Computed values

Mg2CdZn3Se6 (space group P3m1), -0.5% biaxial strain in the (11-20) plane
functional: DFT (PBEsol)
electron effective mass: 0.12 m0

Cd3N (space group P6322)
functional: AM05
DOS near E_F (about ±0.2 eV): 0.340 states/eV per atom

LCO (space group P63mc)
functional: hybrid DFT (HSE06)
calculated min. direct gap: 4.113 eV

magnesium oxide
functional: PET-OMAD-S (machine-learned potential)
ΔE (vs. P42/mnm phase): -148.9 meV per atom